DFT results

| formula | symmetry | system | measured | functional | remark | result |
|---|---|---|---|---|---|---|
| Sc₈Sn₂Se₃S₃ | C2/m, #12 | - | - | HISS | - | calculated band gap 0.00 eV |
| CuAgTlAlS4 | I-4 | - | - | PBEsol | - | elastic constant C44 31.08 GPa; highest zone-centre vibration of the computed cell 417.1 cm⁻¹; energy of mixing from Ag2TlAlS4 and Cu2TlAlS4 in the I-4 structure -4.121 meV/atom; Poisson's ratio (Hill average) 0.356; longitudinal speed of sound in a polycrystal 4.392 km/s; transverse speed of sound in a polycrystal 2.078 km/s |
| intermetallic BaAu₄In₆ | P6̄m2, #187 | Ag substituting for In (11-fold site), 1 of 18 replaced | - | vdW-DF2 | - | density of states within about 0.4 eV of the Fermi level 0.358 states/eV per atom |
| scheelite-type lutetium orthovanadate | - | (101) facet, thickness t = 13.5 Å | bulk LuVO4 (I41/amd): band gap = 3.8 eV (single crystal) | r²SCAN+D3(BJ)-ATM | - | calculated band gap 3.26 eV |
| intermetallic RhPd₄ | R3̄m, #166 | neutral N in an interstitial position, 35-atom host supercell | - | r2SCAN | - | largest shift of a host atom 0.106 Å |
| Sc₆AlN₇ (scandium aluminum nitride) | C2/m, #12 | (001) facet, thickness t = 13.8 Å | - | PBEsol | - | electron affinity 3.22 eV |
| intermetallic LiNbFeSn | F4̄3m, #216 | (110) facet, thickness t = 6.5 Å | - | PBEsol | doubtful | surface energy 1.93 J/m² |
| Sc3ZnAl3Ge2 | P31m | Ga substituting for Ge, 1 in 6 | - | LDA | - | density of states within about 0.4 eV of the Fermi level 0.504 states/eV per atom |
| intermetallic CaRhPtGa₂ | P4/nmm, #129 | - | - | r²SCAN+rVV10 | doubtful | density of states within about 0.2 eV of the Fermi level 0.339 states/eV per atom |
| intermetallic TaCo₄Al₅ | P4/mmm, #123 | (110) facet, thickness t = 4.0 Å | - | WC | doubtful: it includes the strain energy of another functional's geometry | surface energy 2.51 J/m² |
| SnZrO₃ (tin zirconium oxide) | R3̄, #148 | two-dimensional structure, thickness 1 layer | - | rVV10 | doubtful | mean electron mass 1.82 electron masses |
| Ti4RhAg | P4/mmm | (110) surface, 6.4 Å film | - | HSE06 | doubtful: it includes the strain energy of another functional's geometry | surface energy 2.23 J/m² |